Ba4 O6 Rh1 (I4/mmm, #139), neutral vacancy on the O sublattice (V<sub>O</sub>) (next to 6 Ba), 33-atom cell; DFT-PBEsol; average DOS within approximately ±0.4 eV of the Fermi level 0.331 states/eV per atom
Sc7 Te1 (Cmcm, #63), Te-site I (I<sub>Te</sub>), 1 in 4; DFT-PBEsol (remark: doubtful: it relaxed to a cell whose proportions differ from the given one's by over 8%); average DOS within approximately ±0.4 eV of the Fermi level 1.288 states/eV per atom
Ir1 Ni2 Sc4 (R-3m, #166); r2SCAN+SOC; average DOS within approximately ±0.4 eV of the Fermi level 0.532 states/eV per atom
Ag5 Cu1 (Amm2, #38); AM05; average DOS within approximately ±0.4 eV of the Fermi level 0.282 states/eV per atom
Au3 Bi2 In1 (C2/m, #12); hybrid DFT (HSE06) (remark: doubtful); average DOS within approximately ±0.4 eV of the Fermi level 0.274 states/eV per atom
SrCaPdGa (C2); MS-PBEl; average DOS within approximately ±0.4 eV of the Fermi level 0.604 states/eV per atom
TiNbSi2As2 (P4mm); SCAN; average DOS within approximately ±0.4 eV of the Fermi level 0.293 states/eV per atom
Pd1 Sn3 Sr2 (Fmmm, #69); HSE12; average DOS within approximately ±0.4 eV of the Fermi level 0.351 states/eV per atom
Hf1 N4 Nb2 Zr1 (P3m1, #156), Nb-site W (W<sub>Nb</sub>) (site 1 of 2), 1 in 8; r2SCAN+SOC; average DOS within approximately ±0.4 eV of the Fermi level 0.246 states/eV per atom
Hf2Sb (I4/mmm), Cd substituting for Sb, 1 in 16; hybrid DFT (HSE06); average DOS within approximately ±0.4 eV of the Fermi level 0.552 states/eV per atom
Co1 Ge1 Mn1 (P6<sub>3</sub>/mmc, #194), Ge-site Pb (Pb<sub>Ge</sub>), 1 in 12; DFT (r2SCAN); average DOS within approximately ±0.4 eV of the Fermi level 0.460 states/eV per atom; degree of spin polarisation around E<sub>F</sub> -13.57 %; total spin moment m<sub>s</sub> of the cell 52.69 μ_B; maximum atom-resolved spin moment 3.678 μ_B
Au3 Mn1 Ti4 (P4/mmm, #123), Ti-site Zr (Zr<sub>Ti</sub>) (13-fold site), 25% Zr; AM05; average DOS within approximately ±0.4 eV of the Fermi level 1.076 states/eV per atom; total spin moment m<sub>s</sub> of the cell 0.098 μ_B; maximum atom-resolved spin moment 0.187 μ_B
Al8 Ca1 Mg3 (P3m1, #156), Al-site Sn (Sn<sub>Al</sub>) (site 4 of 4), 1 in 24; DFT (LDA); average DOS within approximately ±0.4 eV of the Fermi level 0.424 states/eV per atom
Co1 Mn4 Ni15 (P4/mmm, #123), Mn-site Cu (Cu<sub>Mn</sub>) (site 1 of 2), 25% Cu; DFT (r2SCAN); average DOS within approximately ±0.4 eV of the Fermi level 0.765 states/eV per atom; degree of spin polarisation around E<sub>F</sub> -53.62 %; total spin moment m<sub>s</sub> of the cell 22.76 μ_B; maximum atom-resolved spin moment 3.636 μ_B
Mg4Bi3 (I-43d); HSE12; average DOS within approximately ±0.4 eV of the Fermi level 0.448 states/eV per atom
RuO2 (P42/mnm), P substituting for Ru, 6.25% P; DFT (r2SCAN); average DOS within approximately ±0.4 eV of the Fermi level 0.560 states/eV per atom
Ga1 In2 Te3 (P-3m1, #164); r2SCAN+rVV10 (remark: doubtful); average DOS within approximately ±0.4 eV of the Fermi level 0.426 states/eV per atom
Al6 Ru1 (Cmcm, #63), Ru-site Ge (Ge<sub>Ru</sub>), 1 in 4; DFT-PBEsol; average DOS within approximately ±0.4 eV of the Fermi level 0.377 states/eV per atom
Y3Zn9Al2 (C2/m); vdW-DF2; average DOS within approximately ±0.4 eV of the Fermi level 0.483 states/eV per atom
Mg1 Sc1 Zn3 (P2<sub>1</sub>/m, #11), neutral native Sc interstitial (Sc<sub>i</sub>), 40-atom cell; HSE12; average DOS within approximately ±0.4 eV of the Fermi level 0.341 states/eV per atom
Ca1 Ga1 Rh2 Si1 (P4/nmm, #129), Ga-site Cu (Cu<sub>Ga</sub>), 1 in 6; DFT-PBEsol (remark: doubtful: it relaxed to a cell whose proportions differ from the given one's by over 8%); average DOS within approximately ±0.4 eV of the Fermi level 0.359 states/eV per atom
In3 Rh1 Sc3 Sn2 (P31m, #157), neutral Rh-on-In antisite (Rh<sub>In</sub>), 27-atom cell; hybrid DFT (HSE06); average DOS within approximately ±0.4 eV of the Fermi level 0.293 states/eV per atom
Ga1 Pd2 Sc6 Sn3 (I4mm, #107); r2SCAN+D3(BJ); average DOS within approximately ±0.4 eV of the Fermi level 0.712 states/eV per atom; mixing energy relative to Sc<sub>3</sub>PdGa<sub>2</sub> and Sc<sub>3</sub>PdSn<sub>2</sub> in the P4/mmm structure 12.26 meV/atom
Ge1 Mg1 Pd1 Pt1 (F-43m, #216), Ge-site Si (Si<sub>Ge</sub>), 1 in 8; DFT-PBEsol; average DOS within approximately ±0.4 eV of the Fermi level 0.437 states/eV per atom